Relaxed structures from a DFT study of interstitial H at the P core of the perfect 60° dislocation in InP (F-43m)

They can include metastable forms and reference structures, such as a clean host or a free molecule. Learned potentials proposed many of the starting structures, and made any amorphous part.

The defect in the dipole's cell (HIn288P288, charge +3), relaxed in r2SCAN:
577
Lattice="19.6787 -20.5315 -0.9592 23.5939 20.5315 0.4259 0 0 16.707" pbc="T T T"
P 25.756 -0.473 -0.323
In 19.055 -2.974 -0.058
P 16.7 -3.874 0.027
P 23.934 -3.847 -0.047
In 26.348 -2.989 -0.039
P 21.717 -7.257 0.12
In 24.123 -6.407 0.099
P 31.58 -3.568 0.101
P 21.518 -17.536 0.181
In 16.813 -16.704 0.245
In 23.959 -16.641 0.176
P 24.137 -14.083 0.21
In 19.346 -13.247 0.241
In 26.575 -13.242 0.234
P 19.385 -10.689 0.239
P 26.646 -10.664 0.199
In 21.782 -9.818 0.191
In 29.078 -9.792 0.24
P 29.095 -7.185 0.154
In 16.913 -6.429 0.186
In 31.523 -6.22 0.204
In 12.065 -3.342 0.226
P 16.961 -14.152 0.31
In 14.634 -9.896 0.35
P 14.566 -7.36 0.324
In 34.209 -2.893 0.404
P 12.245 -10.721 0.5
P 42.153 -0.479 0.547
In 9.815 -6.64 0.614
In 37.481 0.429 0.596
P 7.405 -7.343 0.729
P 35.01 -0.418 0.681
P 38.005 2.95 0.75
P 9.765 -4.125 0.771
In 5.377 -2.943 0.908
In 33.451 4.055 0.926
In 35.859 7.289 0.864
In 1.318 0.466 1.045
P 33.443 6.563 0.981
P 6.138 -0.448 1.116
P 31.094 3.172 1.058
In 31.014 10.664 1.081
P 9.236 2.918 1.234
In 28.661 7.339 1.163
P 28.617 9.867 1.188
In 8.641 0.424 1.273
P 11.777 6.29 1.318
P 26.311 6.415 1.3
P 14.212 9.838 1.28
P 21.489 9.809 1.342
In 16.653 10.68 1.336
In 23.888 10.685 1.297
P 23.957 13.244 1.33
P 16.729 13.258 1.329
In 26.348 14.143 1.274
In 11.801 3.68 1.404
In 26.45 3.871 1.36
P 19.118 6.39 1.405
In 14.203 7.235 1.36
In 21.527 7.25 1.378
In 19.176 14.09 1.358
P 19.402 16.651 1.418
P 26.565 16.699 1.37
In 21.856 17.536 1.408
P 16.859 2.963 1.508
P 24.106 2.955 1.484
In 19.281 3.831 1.509
P 14.864 -0.516 1.721
P 29.319 -0.423 1.725
In 17.27 0.42 1.712
In 24.528 0.425 1.732
P 22.157 -0.465 1.754
P 20.281 -3.852 2.044
In 22.67 -2.991 2.015
In 31.428 0.849 2.016
P 27.683 -3.802 2.083
In 15.524 -3.024 2.109
In 30.125 -2.894 2.128
P 25.379 -7.242 2.199
In 20.497 -6.407 2.2
In 27.801 -6.377 2.224
P 17.946 -17.591 2.321
In 20.353 -16.664 2.276
P 20.528 -14.107 2.322
In 22.936 -13.228 2.299
P 22.996 -10.666 2.28
P 30.278 -10.709 2.347
In 18.197 -9.834 2.33
In 25.414 -9.813 2.279
P 18.116 -7.28 2.271
P 32.733 -7.158 2.317
P 13.242 -4.031 2.349
In 15.813 -13.268 2.404
P 15.822 -10.728 2.426
In 13.378 -6.573 2.426
In 35.207 -6.387 2.456
P 35.394 -3.811 2.499
In 11.049 -9.94 2.609
In 37.91 -2.997 2.552
In 41.027 0.414 2.645
P 11.013 -7.422 2.678
P 38.576 -0.493 2.676
In 6.286 -6.463 2.842
In 34.057 0.676 2.81
In 8.807 -3.204 2.949
In 36.952 3.911 2.852
P 37.015 6.44 2.939
P 6.403 -3.915 2.972
P 34.56 3.158 2.993
P 2.431 -0.431 3.133
In 4.862 0.496 3.119
In 32.259 7.355 3.087
P 5.468 3.008 3.221
In 29.919 4.034 3.16
P 29.869 6.544 3.237
P 32.218 9.871 3.151
In 7.96 3.842 3.289
P 8.098 6.408 3.294
In 27.446 10.713 3.29
P 27.484 13.257 3.35
In 10.557 7.217 3.385
In 25.117 7.274 3.393
P 17.863 9.811 3.43
P 25.069 9.824 3.379
In 20.286 10.663 3.431
In 13.008 10.757 3.353
P 20.362 13.227 3.444
In 22.777 14.102 3.423
In 25.409 17.582 3.449
P 9.641 -0.778 3.479
P 13.133 2.862 3.529
P 27.646 3.004 3.453
P 15.453 6.379 3.465
P 22.737 6.392 3.469
In 17.886 7.241 3.484
P 23 16.66 3.49
P 20.52 2.965 3.614
In 15.582 3.809 3.573
In 22.905 3.84 3.561
P 18.548 -0.457 3.818
In 13.72 0.37 3.822
In 20.933 0.428 3.813
In 28.08 0.495 3.776
P 25.759 -0.473 3.853
P 23.938 -3.848 4.126
In 19.075 -2.98 4.118
In 26.351 -2.989 4.136
P 16.724 -3.886 4.204
P 21.72 -7.26 4.293
P 29.093 -7.183 4.331
In 24.125 -6.408 4.275
P 31.579 -3.567 4.278
P 21.514 -17.536 4.36
In 16.815 -16.709 4.418
In 23.956 -16.644 4.355
P 24.134 -14.084 4.39
In 19.349 -13.252 4.416
In 26.57 -13.237 4.419
P 19.388 -10.694 4.412
P 26.643 -10.659 4.379
In 21.784 -9.821 4.367
In 29.076 -9.789 4.419
In 16.922 -6.441 4.361
In 31.522 -6.219 4.382
P 16.964 -14.158 4.476
In 14.637 -9.905 4.524
P 14.575 -7.37 4.506
In 12.145 -3.433 4.545
In 34.208 -2.893 4.581
P 11.573 -0.919 4.59
P 12.246 -10.723 4.686
P 42.147 -0.48 4.73
In 9.815 -6.707 4.803
In 37.482 0.427 4.773
P 7.397 -7.368 4.911
P 35.009 -0.418 4.858
P 38.006 2.948 4.926
P 9.812 -4.209 4.982
In 5.312 -2.951 5.046
In 35.86 7.287 5.045
In 33.451 4.055 5.104
P 5.915 -0.432 5.225
In 1.312 0.467 5.238
P 31.095 3.172 5.237
P 33.443 6.562 5.161
In 8.323 0.469 5.301
In 28.658 7.332 5.339
In 31.009 10.643 5.258
P 9.17 2.911 5.379
P 28.612 9.857 5.366
In 26.334 14.138 5.447
In 26.45 3.869 5.536
P 11.764 6.268 5.489
P 26.309 6.412 5.477
In 14.19 7.223 5.535
P 14.207 9.829 5.456
P 21.486 9.809 5.518
In 16.648 10.674 5.513
In 23.884 10.683 5.473
P 23.946 13.24 5.504
P 16.725 13.254 5.506
In 19.172 14.088 5.535
P 26.515 16.693 5.528
In 11.757 3.645 5.563
P 19.12 6.394 5.581
In 21.528 7.251 5.555
P 19.399 16.649 5.596
In 21.852 17.535 5.588
P 16.868 2.962 5.685
P 24.107 2.954 5.661
In 19.285 3.837 5.685
P 14.995 -0.532 5.903
P 22.165 -0.465 5.934
P 29.319 -0.422 5.904
In 17.352 0.43 5.894
In 24.534 0.424 5.909
P 20.296 -3.857 6.221
In 22.681 -2.991 6.193
In 31.428 0.849 6.197
P 27.682 -3.801 6.261
In 15.563 -3.046 6.298
In 30.125 -2.893 6.305
P 18.126 -7.289 6.446
P 25.377 -7.241 6.378
In 20.505 -6.411 6.376
In 27.8 -6.376 6.402
P 17.944 -17.589 6.5
In 20.352 -16.665 6.458
P 20.526 -14.108 6.502
In 22.935 -13.229 6.48
P 22.994 -10.666 6.46
P 30.277 -10.714 6.522
In 18.202 -9.842 6.506
In 25.412 -9.812 6.46
P 32.732 -7.16 6.493
In 15.82 -13.288 6.575
P 15.834 -10.753 6.589
In 13.412 -6.622 6.638
In 35.205 -6.389 6.632
P 13.324 -4.102 6.638
P 35.393 -3.812 6.677
In 37.91 -2.998 6.731
In 11.053 -9.945 6.803
In 41.026 0.415 6.829
P 11.032 -7.429 6.874
P 11.439 -0.872 6.926
P 38.575 -0.494 6.856
In 6.263 -6.487 7.014
In 8.682 -3.214 7.036
In 34.058 0.673 6.988
In 36.953 3.906 7.029
P 6.306 -3.945 7.115
P 37.016 6.434 7.118
P 34.561 3.155 7.17
P 9.318 -0.723 7.313
P 2.424 -0.433 7.332
In 4.857 0.493 7.349
In 29.919 4.036 7.338
In 32.259 7.355 7.267
P 32.22 9.871 7.332
P 5.461 3.006 7.405
P 29.868 6.545 7.415
In 7.955 3.83 7.459
P 8.095 6.4 7.474
In 27.438 10.702 7.467
In 13.006 10.754 7.529
P 27.464 13.242 7.523
P 27.646 3.004 7.631
P 15.453 6.381 7.638
P 22.735 6.391 7.646
In 10.555 7.209 7.556
In 25.116 7.27 7.571
P 17.862 9.811 7.607
P 25.062 9.818 7.556
In 20.285 10.663 7.608
P 20.36 13.226 7.621
In 22.774 14.102 7.601
In 25.405 17.582 7.633
P 13.125 2.896 7.696
In 15.584 3.811 7.748
In 22.905 3.84 7.738
In 17.885 7.242 7.661
P 22.996 16.659 7.67
P 20.521 2.966 7.79
In 13.636 0.388 7.861
P 18.578 -0.462 8.007
P 25.759 -0.473 8.034
In 20.952 0.431 8
In 28.079 0.495 7.955
P 23.938 -3.848 8.31
In 19.102 -2.983 8.3
In 26.351 -2.989 8.316
P 16.763 -3.898 8.391
P 21.514 -17.537 8.543
In 23.957 -16.645 8.54
In 21.783 -9.821 8.548
P 21.719 -7.259 8.475
P 29.093 -7.184 8.508
In 16.94 -6.449 8.542
In 24.125 -6.408 8.455
P 31.579 -3.567 8.455
In 16.815 -16.709 8.6
P 24.134 -14.085 8.57
In 19.348 -13.252 8.597
In 26.572 -13.243 8.598
P 19.386 -10.693 8.596
P 26.643 -10.663 8.557
In 29.076 -9.792 8.594
In 31.521 -6.22 8.558
In 12.04 -3.119 8.638
P 16.963 -14.158 8.66
In 14.658 -9.967 8.699
P 14.624 -7.448 8.68
In 34.209 -2.893 8.759
P 12.252 -10.737 8.871
P 42.146 -0.479 8.916
In 9.85 -6.583 8.964
P 35.012 -0.419 9.037
In 37.484 0.426 8.954
P 7.436 -7.318 9.081
P 9.772 -4.058 9.111
P 38.007 2.946 9.105
In 5.321 -2.94 9.223
In 35.858 7.276 9.225
In 33.449 4.05 9.281
P 33.44 6.556 9.338
P 6.046 -0.447 9.391
In 1.311 0.464 9.434
P 31.092 3.17 9.413
In 31.026 10.685 9.433
In 8.528 0.427 9.488
P 9.206 2.914 9.544
In 28.666 7.348 9.516
P 28.629 9.877 9.541
P 14.209 9.831 9.632
In 26.333 14.138 9.623
In 11.771 3.664 9.748
In 26.453 3.875 9.713
P 11.771 6.28 9.664
P 26.317 6.42 9.654
In 14.196 7.226 9.711
In 21.523 7.247 9.732
P 21.484 9.806 9.695
In 16.649 10.676 9.69
In 23.882 10.682 9.651
P 23.945 13.239 9.681
P 16.726 13.255 9.683
In 19.173 14.088 9.714
P 26.522 16.694 9.707
P 24.11 2.957 9.838
P 19.115 6.386 9.757
P 19.4 16.65 9.775
In 21.854 17.536 9.77
P 16.858 2.952 9.857
In 19.275 3.827 9.86
P 14.899 -0.534 9.997
In 17.277 0.406 10.026
P 22.17 -0.463 10.122
P 29.316 -0.424 10.083
In 24.537 0.429 10.093
P 20.299 -3.853 10.415
P 27.681 -3.803 10.44
In 15.522 -3.043 10.433
In 22.683 -2.989 10.378
In 31.425 0.846 10.372
In 30.124 -2.895 10.483
In 20.353 -16.666 10.639
P 22.994 -10.668 10.64
In 25.413 -9.816 10.639
P 18.128 -7.284 10.638
P 25.377 -7.244 10.557
In 20.506 -6.407 10.56
In 27.799 -6.378 10.579
P 13.298 -4.16 10.613
P 17.945 -17.588 10.682
P 20.526 -14.108 10.683
In 22.936 -13.231 10.661
P 30.278 -10.712 10.698
In 18.201 -9.837 10.689
P 32.733 -7.158 10.67
In 15.82 -13.289 10.763
P 15.837 -10.756 10.791
In 13.416 -6.661 10.755
In 35.207 -6.387 10.81
P 35.397 -3.811 10.855
In 37.915 -2.998 10.912
In 11.04 -9.923 10.964
P 11.017 -7.403 11.032
P 38.579 -0.493 11.038
In 41.032 0.415 11.017
In 6.269 -6.476 11.183
In 8.675 -3.17 11.233
P 11.605 -1.137 11.193
In 34.054 0.673 11.164
In 36.952 3.905 11.207
P 6.311 -3.934 11.297
P 34.56 3.154 11.348
P 37.017 6.432 11.298
In 32.257 7.359 11.441
P 9.491 -0.747 11.531
P 2.475 -0.437 11.502
In 4.931 0.469 11.501
In 29.918 4.037 11.514
P 32.215 9.876 11.506
P 5.479 2.994 11.579
In 7.974 3.813 11.63
P 8.103 6.387 11.649
P 29.868 6.547 11.591
In 27.441 10.707 11.641
In 10.557 7.213 11.73
In 25.116 7.27 11.746
P 25.065 9.819 11.731
In 13.008 10.756 11.704
P 27.47 13.248 11.697
P 27.646 3.005 11.808
P 15.45 6.367 11.813
P 22.735 6.389 11.821
In 17.881 7.236 11.836
P 17.861 9.807 11.783
In 20.284 10.662 11.785
P 20.362 13.226 11.798
In 22.777 14.103 11.778
P 23.006 16.66 11.849
In 25.418 17.583 11.811
P 13.12 2.856 11.868
In 15.568 3.79 11.92
In 22.901 3.838 11.914
In 13.558 0.315 12.024
P 20.516 2.965 11.965
In 28.079 0.497 12.135
P 18.528 -0.457 12.163
P 25.759 -0.472 12.215
In 20.915 0.426 12.169
P 23.939 -3.846 12.492
In 19.061 -2.976 12.473
In 26.352 -2.988 12.495
In 24.125 -6.406 12.633
P 16.709 -3.872 12.56
P 31.578 -3.569 12.632
In 12.084 -3.265 12.639
P 21.524 -17.54 12.72
In 23.969 -16.659 12.713
P 24.14 -14.096 12.747
P 26.646 -10.674 12.734
In 21.783 -9.817 12.725
P 21.72 -7.256 12.656
P 29.093 -7.187 12.685
In 16.92 -6.425 12.716
In 31.521 -6.221 12.735
In 16.813 -16.706 12.779
P 16.963 -14.156 12.846
In 26.579 -13.257 12.775
In 19.346 -13.248 12.774
P 19.387 -10.69 12.775
In 29.076 -9.794 12.772
In 14.645 -9.928 12.883
P 14.593 -7.401 12.859
In 34.207 -2.894 12.935
P 12.244 -10.719 13.034
In 9.828 -6.6 13.14
P 42.178 -0.478 13.093
In 37.476 0.427 13.129
P 35.005 -0.419 13.213
P 7.418 -7.329 13.255
P 9.794 -4.082 13.275
P 38.006 2.946 13.282
In 5.332 -2.941 13.409
In 35.856 7.291 13.396
In 33.45 4.055 13.457
P 33.441 6.563 13.513
P 6.093 -0.453 13.581
In 8.58 0.416 13.639
In 1.358 0.456 13.609
P 31.093 3.173 13.59
In 31.019 10.676 13.61
P 9.222 2.909 13.732
In 28.662 7.344 13.693
P 28.622 9.872 13.718
P 11.776 6.286 13.84
P 26.313 6.417 13.831
P 14.212 9.835 13.808
In 23.886 10.684 13.826
In 26.34 14.141 13.799
In 11.785 3.673 13.904
In 26.449 3.872 13.891
P 19.118 6.39 13.933
In 14.202 7.232 13.882
In 21.527 7.249 13.907
P 21.487 9.808 13.871
In 16.653 10.679 13.866
P 23.951 13.241 13.857
P 16.731 13.258 13.86
In 19.178 14.091 13.891
P 26.532 16.698 13.89
P 16.859 2.962 14.034
P 24.105 2.955 14.015
In 19.277 3.832 14.035
P 19.412 16.652 13.953
In 21.87 17.538 13.95
P 14.881 -0.509 14.195
In 17.271 0.416 14.211
P 22.147 -0.463 14.292
P 29.32 -0.423 14.259
In 24.52 0.425 14.266
P 20.278 -3.849 14.582
P 27.684 -3.803 14.617
In 15.502 -3.015 14.629
In 22.666 -2.988 14.55
H 11.83 -1.317 14.607
In 31.426 0.852 14.553
P 25.38 -7.243 14.732
In 20.496 -6.403 14.735
In 30.126 -2.894 14.66
In 20.352 -16.661 14.808
In 22.936 -13.228 14.829
P 22.996 -10.666 14.813
In 25.414 -9.814 14.81
P 18.114 -7.274 14.807
P 32.733 -7.16 14.847
In 27.801 -6.377 14.755
P 13.233 -4.058 14.798
P 17.945 -17.589 14.856
P 20.527 -14.105 14.855
In 15.815 -13.272 14.941
P 30.279 -10.716 14.876
In 18.196 -9.829 14.863
In 13.386 -6.581 14.931
P 15.827 -10.735 14.969
In 35.207 -6.388 14.985
P 35.395 -3.812 15.029
In 11.044 -9.922 15.138
In 37.911 -2.998 15.082
P 11.012 -7.401 15.207
P 38.575 -0.493 15.207
In 41.025 0.416 15.175
In 34.055 0.676 15.342
In 6.269 -6.476 15.362
In 8.711 -3.216 15.406
In 36.952 3.911 15.381
P 6.33 -3.93 15.482
P 34.56 3.158 15.523
P 37.015 6.439 15.468
In 32.258 7.361 15.617
P 2.518 -0.436 15.691
In 4.993 0.463 15.7
In 29.918 4.038 15.69
P 32.217 9.878 15.682
P 9.4 -0.733 15.806
P 5.487 2.994 15.764
In 7.981 3.795 15.818
P 8.109 6.373 15.832
P 29.869 6.548 15.768
In 27.44 10.707 15.818
In 10.56 7.208 15.91
In 25.114 7.27 15.923
P 25.065 9.82 15.908
In 13.008 10.754 15.881
P 27.47 13.249 15.875
P 11.562 -0.971 15.954
P 27.646 3.005 15.984
P 15.462 6.4 15.992
P 22.733 6.388 15.999
In 17.895 7.251 16.013
P 17.868 9.819 15.96
In 20.292 10.669 15.962
P 20.37 13.232 15.976
In 22.787 14.106 15.956
P 23.025 16.663 16.03
In 25.442 17.586 16.001
P 13.145 2.928 16.051
P 20.513 2.964 16.142
In 15.602 3.836 16.097
In 22.899 3.836 16.092
In 20.905 0.425 16.349
In 13.744 0.456 16.269
In 28.077 0.496 16.307
P 18.51 -0.454 16.353
